DFT results

optB88-vdW//rev-vdW-DF2 run on SiH3* on Si-terminated Mo3Si(110) precovered by PF3* at 3.7 nm⁻², surface cell area 1.35 nm² (remark: the same calculation in rev-vdW-DF2 missed its lab check on clean surfaces) finished: formation energy (against SiH4(g) and H2(g)) = -0.55 eV, change in adsorption energy from the clean surface (positive if weaker) = 0.44 eV